Simulation summary

Task: estimate the PBEsol result for ordered Sn0.2Ge0.8S0.6Te0.4 (space group R3m).
Answer: lowest optical-branch frequency at the BZ center (negative for an imaginary mode) 37.73 1/cm

Q: What does PBEsol give for W6Mo (space group I4/mmm)?
A: The lowest optical-branch frequency at the BZ center (negative for an imaginary mode) is 81.36 1/cm.

Q: What does PBEsol give for Au3AgIn5 (space group I-4m2)?
A: The lowest optical-branch frequency at the BZ center (negative for an imaginary mode) is 29.47 1/cm.

Q: What does PET-OMAD-S (machine-learned potential) give for Zr4BTe4 (space group C2/m)?
A: The lowest optical-branch frequency at the BZ center (negative for an imaginary mode) is 65.25 1/cm.

Q: What does PBEsol give for TaRhNiCu (space group I-4m2)?
A: The lowest optical-branch frequency at the BZ center (negative for an imaginary mode) is 148.7 1/cm.

Q: What does MACE-MPA-0 (machine-learned potential) give for RbLi2BiCl6 (space group R-3)?
A: The lowest optical-branch frequency at the BZ center (negative for an imaginary mode) is 40.91 1/cm.

Task: estimate the PBEsol result for K2AgAuTe2 (space group P-6m2).
Answer: lowest optical-branch frequency at the BZ center (negative for an imaginary mode) 32.25 1/cm

Task: estimate the PBEsol result for Mn2Fe3Al4 (space group P-3m1).
Answer: lowest optical-branch frequency at the BZ center (negative for an imaginary mode) 137.6 1/cm

Task: estimate the PET-OMAD-S (machine-learned potential) result for MgIrAgIn (space group F-43m).
Answer: lowest optical-branch frequency at the BZ center (negative for an imaginary mode) 95.57 1/cm

Task: estimate the PBEsol result for LaCuGa (space group P-62m).
Answer: lowest optical-branch frequency at the BZ center (negative for an imaginary mode) 75.55 1/cm

Task: estimate the vdW-DF-C09 result for Li2TlCl3 (space group Immm).
Answer: lowest optical-branch frequency at the BZ center (negative for an imaginary mode) 51.45 1/cm

Task: estimate the MACE-MPA-0 (machine-learned potential) result for BaInGa2Ge (space group C2) (remark: doubtful: it relaxed to a cell whose proportions differ from the given one's by over 8%).
Answer: lowest optical-branch frequency at the BZ center (negative for an imaginary mode) 46.15 1/cm

Q: What does PBEsol give for Ti2Ni3Si4 (space group Cmce)?
A: The lowest optical-branch frequency at the BZ center (negative for an imaginary mode) is 78.86 1/cm.

Task: estimate the PET-OMAD-S (machine-learned potential) result for Ge9C (space group R3m).
Answer: lowest optical-branch frequency at the BZ center (negative for an imaginary mode) 43.98 1/cm

Q: What does PBEsol give for Ba2RhNi2 (space group R-3m)?
A: The lowest optical-branch frequency at the BZ center (negative for an imaginary mode) is 27.85 1/cm.

Q: What does r2SCAN give for WMnFeAl (space group F-43m)?
A: The lowest optical-branch frequency at the BZ center (negative for an imaginary mode) is 192.1 1/cm.